| Formula | Space group | Case | measured | Theory | Remark | Result |
|---|---|---|---|---|---|---|
| Zn2HfSc | #225 | (110) surface, 6.9 Å film | - | r²SCAN+SOC | - | work function φ 4.15 eV |
| Al5P2As2Sb | R3m | (11-20) surface, 8.0 Å film | - | HSE06 | - | calculated E_gap 1.51 eV |
| CrWCo10 | Cm | - | - | r2SCAN | doubtful | electronic DOS in a window of about ±0.4 eV centered on the Fermi energy 0.902 states/eV per atom; spin polarisation of the electronic states near the Fermi level -45.84 %; maximum spin magnetic moment on a single atom 2.101 Bohr magnetons; CrCo5–WCo5 mixing energy (Amm2 endmembers as reference) -6.113 meV atom⁻¹ |
| TiSi2C3 | #156 | neutral Si_C center (next to 4 Si), 54-atom cell | - | r²SCAN0 | - | calculated largest gap near EF 1.979 eV; calculated E_gap (HOMO-LUMO) 1.979 eV |
| ZrHfSSe3 | #8 | two-dimensional (2D) nanosheet, 1 layer | - | mBEEF | doubtful: it includes the strain energy of another functional's geometry | formation energy per atom -1.49 eV atom⁻¹ |
| MnP-type WP | Pnma | (010) surface, 6.5 Å film | - | HSE06 | doubtful: it includes the strain energy of another functional's geometry | surface energy 2.28 J/m² |
| Ti2Sc2SiGe | #74 | - | - | r2SCAN | - | cell volume per atom 18.4 Å³/atom |
| ordered Hf0.5Ti0.5S2 | - | two-dimensional (2D) nanosheet | - | r2SCAN | - | CBM depth below vacuum 5.69 eV |
| Ga3ZnCo4 | #166 | (10-10) surface, 3.5 Å film | - | HSE06 | doubtful: it includes the strain energy of another functional's geometry | surface energy 1.11 J/m² |
| monoclinic AlNbO4 | C2/m | - | - | HISS | - | calculated largest gap near EF 6.019 eV; calculated E_gap (HOMO-LUMO) 6.019 eV |
| MnLaF5 | #15 | neutral V_F center (next to 1 Mn), 28-atom cell | - | HSE06 | not the ground state | maximum host-atom displacement 0.182 Å |
| BiPdTe | #198 | neutral V_Te center, 24-atom cell | - | r2SCAN | - | electronic DOS in a window of about ±0.4 eV centered on the Fermi energy 0.431 states/eV per atom |
| AlAg5 | #65 | neutral V_Ag center (site 1 of 3), 36-atom cell, Ag-rich | - | BEEF-vdW | doubtful: it includes the strain energy of another functional's geometry | formation enthalpy 0.30 eV |
| InB4Sb5 | Cm | neutral In-on-Sb antisite (next to 3 B), 30-atom cell, from the pure elements | - | r2SCAN | - | formation enthalpy 0.76 eV |
| Mo2WNb3 | #74 | (001) surface, 13.6 Å film | - | r²SCAN+SOC | - | work function φ 4.61 eV |
| Hf2Ge | #140 | (101) surface, 4.1 Å film | - | HSE06 | - | work function φ 3.71 eV |
| CrZr3Hf2N6 | #164 | substitutional vanadium impurity at the Hf site, 1 in 6 | - | r2SCAN | - | a-axis lattice constant 3.180 Å; lattice parameter c 15.46 Å; ⟨d⟩ from the doped site to its 6 NNs 2.230 Å; ΔV/V (per-atom volumes) -0.751 % |
| IrPt4Pd3 | C2/m | Au substituting for Pd (next to 4 Pd and 8 Pt), 1 in 12 | - | PBEsol | - | energy of substitution 0.22 eV |
| CrCaF5 | #12 | Ni_Cr center (site 1 of 2), 1 in 4 | - | HSE06 | doubtful | calculated largest gap near EF 2.814 eV |
| C11b PdTi2 | - | Pb_Pd center, 1 in 9 | - | AM05 | - | electronic DOS in a window of about ±0.4 eV centered on the Fermi energy 0.874 states/eV per atom |
| wolframite-type GaTaO4 | P2/c | (010) surface, 11.2 Å film | - | r²SCAN+rVV10 | - | surface energy 1.69 J/m² |
| clinopyroxene FeNaGe2O6 | - | - | ordered moment 2.55 μB (monoclinic pyroxene, for Fe, 1.6 K, incommensurate helical model, not yet saturated, neutron powder diffraction) | r²SCAN+rVV10 | not the ground state | maximum spin magnetic moment on a single atom 4.048 Bohr magnetons |
| AgBS2 | #4 | - | - | PBEsol | - | a-axis lattice constant 4.361 Å; unit-cell parameter b 4.598 Å; lattice parameter c 7.133 Å; ρ 4.260 g/cm³; average distance from each atom to its closest neighbor 1.973 Å; angle between the a and c axes of the conventional cell 94.67 deg |
| ordered AlP0.5As0.5 | #156 | neutral As_i center, 64-atom cell | - | r²SCAN+D4 | - | calculated E_gap (HOMO-LUMO) 0.000 eV |
| AlHf2B6 | #191 | (10-10) surface, 18.5 Å film | - | mBEEF | - | electronic DOS in a window of about ±0.2 eV centered on the Fermi energy 0.243 states/eV per atom |
| Mg2Y6C | C2/m | - | - | r2SCAN | - | electronic DOS in a window of about ±0.2 eV centered on the Fermi energy 0.672 states/eV per atom |
| BiBaS2F | #129 | (100) surface, 10.3 Å film | - | HISS | - | calculated smallest direct gap 0.719 eV |
| ordered Ba0.5Sr0.25Ca0.25 | #99 | (110) surface, 6.8 Å film | - | r²SCAN+D3(BJ)-ATM+SOC | doubtful | electronic DOS in a window of about ±0.2 eV centered on the Fermi energy 1.498 states/eV per atom |
| Ni2La2SbP | #187 | - | - | WC | - | electronic DOS in a window of about ±0.4 eV centered on the Fermi energy 0.625 states/eV per atom |
| GaPt3Sc4 | #166 | (11-20) surface, 11.6 Å film | - | r2SCAN | - | surface energy 1.23 J/m² |
| Ti2Zr4HfN7 | #160 | C_N center (site 2 of 7), 14.3% C | - | SOGGA11 | - | electronic DOS in a window of about ±0.4 eV centered on the Fermi energy 0.346 states/eV per atom |
| Po3Se | Im-3m | - | - | RPA@r²SCAN | - | alloy formation energy referenced to the Pm-3m phases of polonium and selenium 6.364 meV atom⁻¹ |